Computed values

The reaction Si-Si + H2 → Si-H + H-Si of one molecule with one Si-Si bond in hydrogenated silicon-rich silicon nitride (SRN, a-SiN:H, H atomic fraction 13%) represented by Si<sub>52</sub>N<sub>56</sub>H<sub>16</sub> (lowest of all such bonds tested) was studied in rev-vdW-DF2 on r2SCAN+rVV10 geometries (remark: barely checked against measurements; the glass is a bond-switching model; probably about 0.2 eV too low, to judge by coupled cluster on molecules), where its TS energy (relative to the isolated molecule and bare glass) equals 1.46 eV.

Within DFT (r2SCAN), substitutional nitrogen (N_O) with additional hydrogen near the a-Al<sub>2</sub>O<sub>3</sub>/a-InGa<sub>3</sub>Zn<sub>2</sub>O<sub>8</sub> heterointerface (6.3 angstroms inside the InGa<sub>3</sub>Zn<sub>2</sub>O<sub>8</sub> (amorphous) from interface 1) (remark: one site in one model; includes a wider rearrangement of the stack; an unsure charge correction; not checked against measurements) is found to have a binding energy with respect to atomic H (positive = exothermic binding), q = +3 → +3 of 1.89 eV and a binding energy of H relative to a free H atom (positive if bound), Fermi level at the CBM of amorphous InGa<sub>3</sub>Zn<sub>2</sub>O<sub>8</sub> of 3.12 eV.